{"compound": "Cs2SnF6", "space_group": "Fm-3m", "method": "PBEsol", "calculated E_gap [eV]": 5.72}
{"compound": "Li2N2S3O3", "space_group": "C2", "system": "+2% uniaxial strain along [100]", "method": "PBE+D3", "calculated E_gap [eV]": 0.48}
{"compound": "orthorhombic NiGe", "space_group": "Pnma", "system": "-0.8% biaxial strain in the (010) plane", "method": "PBE", "calculated E_gap [eV]": 0.00}
{"compound": "Al3As2Sb", "space_group": "Cm", "method": "PBE0@PBE", "calculated E_gap [eV]": 2.39}
{"compound": "LiBiSn2O6", "space_group": "R3", "system": "at 6 GPa", "method": "HSE06@PBE", "calculated E_gap [eV]": 3.29}
{"compound": "HfTiO4", "space_group": "P21/m", "system": "+3.6% uniaxial strain along [010]", "method": "PBEsol", "calculated E_gap [eV]": 2.81, "experiment": "HfTiO4 (orthorhombic, Pbcn): optical gap 3.42 eV (film, annealed, indirect allowed transition, XPS Hf:Ti 0.38:0.62, optical absorption)"}
{"compound": "TiMoNi2Si2", "space_group": "Pmc21", "method": "LDA", "calculated E_gap [eV]": 0.00}
{"compound": "SnSi5C6", "space_group": "C2", "system": "+2.4% biaxial strain in the (100) plane", "method": "GFN1-xTB (tight binding)", "calculated E_gap [eV]": 1.89}
{"compound": "Sr3CdFe2O6", "space_group": "C2/m", "method": "PBE", "calculated E_gap [eV]": 0.00}
{"compound": "Cd4Zn2S3Se3", "space_group": "P3m1", "method": "PBEsol", "calculated E_gap [eV]": 0.66}
{"compound": "Ga2AlP3", "space_group": "P63mc", "method": "PBEsol", "calculated E_gap [eV]": 1.32}
{"compound": "PbZnTe2", "space_group": "R-3m", "system": "at 1 GPa", "method": "PBEsol", "calculated E_gap [eV]": 0.00}